Calculated properties

crystal; space group; system; method; remark; result
a single W adatom on bare α-Al2O3(0001); -; -; HSE06+D3(BJ)//r2SCAN+rVV10; the same calculation in r2SCAN+rVV10 missed its lab check on metal adatoms; E_ad, free-atom reference (negative for exothermic adsorption) -2.203 eV
zinc-blende BP; F-43m; Y on B's site, neutral, Y relaxed off the site, 1e20 defects/cm³; PBEsol (partly with r2SCAN force constants) + T-matrix and Boltzmann transport; "the same calculation in r2SCAN missed its lab check; may not be converged in the phonon mesh; from a small supercell, whose images affect the defect strongly"; "k_L (T = 300 K, boundary scattering length 20 nm) 23.3 W/m·K; k_L (T = 300 K, boundary scattering length 100 nm) 45.4 W/m·K; k_L (T = 300 K, boundary scattering length 1000 nm) 66.2 W/m·K"
amorphous In-Ga-Zn oxide (In:Ga:Zn = 2:1:2); -; "In atom (neighbours O at 2.10, 2.12, 2.17, 2.19 and 2.25 Å; nearest metal In at 3.24 Å; 2.22 Å from the defect) at an O vacancy (charge +1; the missing O was bonded to 2 In, 1 Ga and 1 Zn; nearest metals Zn at 1.9 Å, In at 2.2 Å, Ga at 2.4 Å, In at 2.6 Å and Zn at 3.1 Å)"; r2SCAN; "not checked against measurements; a learned potential made the glass; it may ionize in a larger cell; this method's Ga and In couplings were 30 to 70% too small in two measured radicals; the isotropic part lacks core polarization; this form is never the stable one in HSE06"; "isotropic hyperfine parameter a for In-115 557 MHz; weakest principal hyperfine coupling to the indium-115 nucleus 545 MHz; A_mid(¹¹⁵In) (hyperfine principal value of intermediate magnitude) 547 MHz; largest-magnitude principal value of the ¹¹⁵In hyperfine tensor 579 MHz"
bare AlN(10-10); -; etch step SF4(g) → 2 F (each on 1 Al) + SF2 (on 1 N) (SF4 breaking its S-F bond), 0.93 nm² cell; r2SCAN+rVV10; not checked against measurements; reaction energy ΔE_r (product relative to isolated reactants) -6.06 eV
[Ce(C₂H₅O₇P₂)(OH)(H₂O)₅]⁻ dissolved in water; -; "square antiprismatic, doublet, ligand bound by 2 phosphoryl O, protonated at alcohol O and phosphoryl O; ligand, in any protonation state: 1-hydroxyethane-1,1-diphosphonate"; B3LYP-D4/C-PCM with no outer waters; -; "r(O–H) for the most positive H 0.970 Å; zero-point vibrational energy (ZPVE) 598.5 kJ/mol; CN(Ce) 8"
two-atom system of uncharged S and Ag in free space; -; lowest-lying electronic state obtained; scalar-relativistic r2SCAN; -; "HOMO energy at 1.2 Å -5.78 eV; HOMO energy at 1.3 Å -5.66 eV; HOMO energy at 1.4 Å -5.59 eV; HOMO energy at 1.5 Å -5.54 eV; HOMO energy at 1.6 Å -5.51 eV; HOMO energy at 1.8 Å -5.46 eV"
the reaction SiBr2CH3* → CH3* + SiBr2* on Si-terminated TiSi(210) (axes b < c < a); -; -; RPBE//rev-vdW-DF2; -; activation barrier relative to the adsorbed reactant 1.38 eV
amorphous Si3N4 with 4.3 NH2 and 4.3 NH per nm²; -; inhibitor layer of trichloro(propyl)silane (bound by Si(nPr)Cl3 + H* → SiC3H7Cl2* + HCl), 1.16 nm² cell; r2SCAN+rVV10; "this method missed its lab check on layers' densities and losses; one patch of a glass that a learned potential made; sensitive to the site; the slab has a lower form"; coverage at saturation, defined by site exhaustion or by further molecules gaining over 0.8 eV less than the first 2.6 molecules per nm²
amorphous InGaZnO_x (In/Ga/Zn molar ratio 4/2/3); -; "Zn atom (bonded to 4 O; 2.84 Å from the defect) at interstitial H (charge -1; as a hydroxyl; nearest metals In at 2.3 Å, Zn at 2.5 Å, In at 2.6 Å, Zn at 2.8 Å and In at 2.9 Å)"; HSE06 on r2SCAN geometries; "such values missed their lab check; a learned potential made the glass; metals trap two of the electrons, and in HSE06 such forms are almost never as stable as charge +1; includes a lasting rearrangement of the glass"; ⁶⁷Zn NQCC (C_Q) 29.1 MHz
Ga1 In1 O4 Zn1; P2/m; Rh substituting for Ga (Rh_Ga), no cation disorder, net spin moment per supercell 1 μB in charge state +1 and 2 μB in charge state 0; HISS + one-dimensional multiphonon theory with HSE06 coupling; such values missed their lab check badly, and real capture can be far faster; "σ_n (direct multiphonon, 300 K, q = +1) 3.5e-16 cm²; direct nonradiative multiphonon hole capture cross section at room temperature, initial charge state 0 2.4e-17 cm²"
a Ga dangling bond (backed by two As and one O) near the interface of Al2O3 on cation-terminated In0.5Ga0.5As(001); -; 0.5 Å into the In0.5Ga0.5As from interface 2, the lower cation-terminated (001) face of In0.5Ga0.5As against Al2O3, total charge 0, reaction: Ga• + H2O → Ga-OH + H; r2SCAN; "one path at one site in one model; the released atom ends up bonded, not free; the reactants have a lower arrangement; the products have a lower arrangement; only H's modes are counted; not checked against measurements"; "forward-barrier shift from zero-point motion with hydrogen -0.229 eV; ZPE correction to the forward barrier (D) -0.162 eV; zero-point energy correction to the reverse barrier for hydrogen -0.060 eV; zero-point energy correction to the reverse barrier for deuterium -0.042 eV; ZPE correction to the reaction energy (H) -0.170 eV; reaction ZPE change, products minus reactants, with D -0.120 eV"
regular C–C bond in the near-interface region of SiO₂-covered 4H-SiC polar surfaces (structural model 4); -; 1.1 Å into the 4H-SiC from interface 1, the Si face, (0001), of 4H-SiC against SiO2, total charge 0, reaction: C-C + H2 → C-H + H-C; r2SCAN + harmonic transition-state theory; "one path at one site in one model; only H's modes are counted; no tunnelling; not checked against measurements"; "ratio of forward rate constants for H and D, k_f(H)/k_f(D), at 125 °C 1.6; ratio of forward rate constants for H and D, k_f(H)/k_f(D), at 400 °C 1.7; hydrogen-to-deuterium isotope effect on the backward reaction rate at 125 °C 6.4; hydrogen-to-deuterium isotope effect on the backward reaction rate at 400 °C 2.9"
scission of SiCl₂F* into SiCl₂* and F* on the (011) face of PtSi terminated by Si (axes b < a < c); -; -; r2SCAN+rVV10//rev-vdW-DF2; the same calculation in rev-vdW-DF2 missed its lab check; activation barrier relative to the adsorbed reactant 0.75 eV
an O vacancy near the interface of amorphous HfO2 on amorphous InGaZnO4; -; 0.8 Å into the amorphous HfO2 from interface 1, at a site bonded to 1 Ga + 2 Hf + 1 Zn; TASK; "one site in one model; one charge is only metastable; a nearby site is lower; a lower state of another sort isn't counted; includes a wider rearrangement of the stack; not converged with the cell's size; a lower structure may be missing; the same calculation in HSE06 missed its lab check"; "+2/+1 trap level above the valence band edge of amorphous InGaZnO₄ 4.03 eV; +2/0 trap level above the valence band edge of amorphous InGaZnO₄ 3.11 eV"
clean RuAl(110); -; "surface Ru atom (bonded to 6 Al and 4 Ru, and to C and Al of the adsorbate; 0.1 Å above the adsorbate-free surface's top heavy atom) beside reacted AlMe2(OiPr) (split into C4H10AlO (on Al and Ru) and CH3 (on Ru)), surface coverage 1.00 nm⁻²"; r2SCAN+rVV10; other products may be lower; "length of the shortest ruthenium–aluminum bond 2.54 Å; maximum Ru–Al bond length 2.73 Å; smallest bonded Ru–Ru distance 2.81 Å; maximum Ru–Ru bond length 3.12 Å; length of the Ru-C bond to the adsorbed species 2.19 Å; length of the Ru-Al bond to the adsorbed species 2.53 Å"
self-trapped holes (a peroxide at charge +2) in amorphous In-Ga-Zn oxide (In:Ga:Zn = 4:1:1); -; on atoms within a few Å of an O site at the top of the valence band, originally bonded to In at 2.05 Å, In at 2.11 Å, In at 2.15 Å; HSE06; "a learned potential made the glass; not checked against measurements, and a related check on crystals missed; a single hole may be bound too weakly; one site in one model"; "E_CBM - E(+2/+1) 1.22 eV; E_CBM - E(+1/0) 1.42 eV; E(+2/+1) - E_VBM 1.07 eV; E(+1/0) - E_VBM 0.86 eV"
r-TiO₂ (rutile phase); -; (101) film clamped to the lattice of SnO2, space group Pc, the ideal rutile cell's axes; r2SCAN+rVV10; "not checked against measurements; undoped rutile TiO2 comes out much too soft"; "mean polar off-centring of titanium along the a axis 0.140 Å; site-averaged Ti polar displacement δ_b 0.000 Å; average c-axis polar displacement of titanium atoms 0.092 Å"
carbon-doped oxide (SiCOH) with one CH3 per Si (amorphous Si₂₂C₂₂O₃₃H₆₆ model); -; reaction Si-CH3 + H2 → Si-H + CH4 of one molecule with one Si-CH3 bond, single typical site: bond length 1.84 Å, Si under attack with 3 O and 1 C neighbors, departing C with 3 H and 1 Si neighbors and angles to the bond of 111°, 111° and 111°; r2SCAN on r2SCAN+rVV10 geometries; "barely checked against measurements; the glass is a bond-switching model; other bonds change too; probably about 0.2 eV too low, to judge by coupled cluster on molecules"; "reaction barrier measured from the free molecule and the empty glass 3.04 eV; E_TS − E(lowest state of the molecule beside the bond) 3.07 eV"
CF₂ adsorbed on amorphous HfO₂ with 6.7 F per nm²; -; coverage 0.84 per nm², reacted: split into CF (on Hf and O) and F (on Hf), 1 C-F bond opened; rev-vdW-DF2//r2SCAN+rVV10; "not checked against measurements; one small patch, and a learned potential made the glass; the surface is metastable, as it has a lower form; other products may be lower"; reactive adsorption energy from the gas (negative if exothermic) -1.60 eV
zinc-blende InP; F4̄3m; Zn substituting for In (Zn_In); r2SCAN+rVV10; -; net atomic charge of Zn from Bader analysis, defect charge state -1 0.69 e
ion-pair production in the gas phase (e + WOCl₂ → WOCl⁺ + Cl⁻ + e); -; -; B2GP-PLYP-D3(BJ)//ωB97X-D3(BJ); "not checked against measurements; a ground state's spin is unsure"; thermodynamic threshold energy at 0 K 9.60 eV
reaction Si(CH3)(OC(CF3)(CHC(CF3)(O)))* → hfac* + SiCH3* on Ir(111); -; hfac: hexafluoroacetylacetonate; rev-vdW-DF2; -; "stretched Si-O bond length in the TS geometry (bond breaking) 2.40 Å; ν_imag of the transition state (magnitude, slab frozen) 179 cm^-1; net QTAIM charge on the adsorbate in the transition state 0.33 e; ΔE_ZPE‡ for the forward reaction 0.00 eV"
two-atom system of uncharged K and Y in free space; -; spin treatment: unrestricted, state: lowest found; scalar-relativistic r2SCAN; -; "net unpaired electron count at an internuclear distance of 1.4 Å 2; net unpaired electron count at an internuclear distance of 1.5 Å 2; net unpaired electron count at an internuclear distance of 1.6 Å 2; net unpaired electron count at an internuclear distance of 1.8 Å 2; net unpaired electron count at an internuclear distance of 2 Å 2; net unpaired electron count at an internuclear distance of 2.2 Å 2"
Si0.5Ge0.5(100)-(2×1), with one H on each dimer atom; -; "surface Si atom (bonded to H, Si and Ge, and to C of the adsorbate; level with the adsorbate-free surface's top heavy atom) beside reacted GaMe3 (split into C2H6Ga (on Ge) and CH3 (on Si)), coverage 0.82 per nm²"; HSE06 ΔSCF on r2SCAN+rVV10 geometries; "its lab check passed, but had no case like this; one random arrangement of the alloy; other products may be lower"; "Si 2p3/2 binding energy (referenced to the vacuum level of the adsorbate-free surface, calibrated to one measured line) 104.45 eV; Si 2p3/2 CLS relative to the substrate component 0.45 eV"
fourth intermediate in the aqueous cleavage of the Si-O bond of SiF3-OSi(OH)3 (a cluster model of SiO2) by HO2⁻ (keeping its O-O bond); -; "3 further explicit waters, etchant at 1 mol/L, associative path; at this point: adduct"; ωB97M-V/SMD//B3LYP-D4; -; "bond order (Wiberg) of the Si–O linkage to the departing fragment 0.46; partial charge on the central Si from IAO population analysis 1.92 e; partial charge on the leaving oxygen from intrinsic atomic orbital analysis -0.97 e"
non-crystalline In-Ga oxide of metal composition In:Ga = 2:1; -; "H atom (of a hydroxyl; nearest O at 1.005 and 1.66 Å; its O has Ga at 1.98 Å (which has 5 O), Ga at 2.10 Å (5 O), In at 2.14 Å (6 O)) at interstitial H (charge +1; as a hydroxyl; nearest metals Ga at 2.5 Å, Ga at 2.6 Å, In at 2.7 Å, In at 2.8 Å and In at 2.9 Å)"; HSE06 on r2SCAN geometries; "such values missed their lab check, which had only other elements; a learned potential made the glass"; "quadrupolar coupling C_Q(²H) 0.180 MHz; quadrupolar asymmetry parameter η_Q 0.03"
polar orthorhombic (Pca21) Hf0.5Zr0.5O2 with Mn on 9.38% of the cation sites and compensating vacancies on 4.69% of the O sites; -; stress-free, one quasi-random Zr15Hf14Mn3O61 cell; r2SCAN+rVV10; -; "average effective coordination number of O 3.4; mean bond distance of O to its bonded neighbours 2.131 Å"
m-ZrO₂(1̄11) hydroxylated with 4.5 bridging OH nm⁻²; -; "reaction O-H* + MoO2Cl2 → O-MoO2Cl* + HCl at a full inhibitor layer of bis(dimethylamino)dimethylsilane (bound by SiMe2(NMe2)2 + H* → SiC4H12N* + C2H7N; 2.3 per nm²), less one molecule per cell,, 1.33 nm² supercell"; optB88-vdW//r2SCAN+rVV10; "not checked against measurements; from a constrained structure, not a true saddle; the true top may be higher"; "energy of the transition state with respect to the separated reactants -1.99 eV; E_TS − E_IS, with the adsorbed state as initial state (IS) 0.59 eV; change in transition-state energy due to the inhibitor (inhibited − uninhibited, most favorable site on each) -0.12 eV"
(101) surface of α-cristobalite SiO₂ with a single-silanol density of 4.9 nm⁻²; -; "Xe atom (in FXe; bonded to F, and to O of the surface) of reacted XeF2 (split into FHOXe (with OH from the slab, with no bond to the surface) and F (on Si)), surface coverage 0.61 nm⁻²"; r2SCAN ΔSCF on r2SCAN+rVV10 geometries; "not checked against measurements; other products may be lower"; Xe 3d5/2 initial-state shift vs. Xe bound to 2 F in XeF₂(g) -0.60 eV
an extra Ru atom in borosilicate glass with four B to 15 Si; -; charge +1, Fermi level at mid-gap, mean over cells' lowest sites; DD-PBE0 on r2SCAN geometries; "not checked against measurements; the glass is a bond-switching model"; solution energy relative to a free Ru atom -1.82 eV
amorphous Ga-Zn oxide (Ga:Zn = 2:1); -; "O atom (bonded to 2 Ga and 1 Zn; 3.56 Å from the defect) at an O vacancy holding one H (charge -1; as H on metal; the missing O was bonded to 3 Ga; nearest metals Ga at 1.4 Å, Ga at 1.6 Å, Ga at 2.2 Å, Ga at 3.4 Å and Zn at 3.4 Å)"; r2SCAN; "not checked against measurements; a learned potential made the glass; metals trap two of the electrons, and in HSE06 such forms are almost never as stable as charge +1; without the cell's charged background, about 0.2 eV higher per unit of positive charge; with the core hole its sign may differ"; "initial-state O 1s core-level binding energy shift relative to the O average in the defect-free film -0.31 eV; initial-state ΔBE(O 1s) vs. the same atom without the defect 0.02 eV"
amorphous InGaZnO_x (In/Ga/Zn molar ratio 2/2/1); -; "O atom (neighbours Zn at 2.04 Å (which has 4 O), In at 2.06 Å (5 O), In at 2.25 Å (5 O), Zn at 2.27 Å (4 O); 2.63 Å from the defect) at interstitial H (charge -1; as H on metal; nearest metals Ga at 1.7 Å, Zn at 1.7 Å, In at 3.0 Å, Ga at 3.0 Å and In at 3.2 Å)"; r2SCAN ΔSCF; "not checked against measurements; a learned potential made the glass; usually not the lowest form at this charge; includes a lasting rearrangement of the glass; without the cell's charged background, about 0.2 eV higher per unit of positive charge"; core-electron binding energy shift ΔCEBE of O 1s from the O mean in the defect-free film -0.29 eV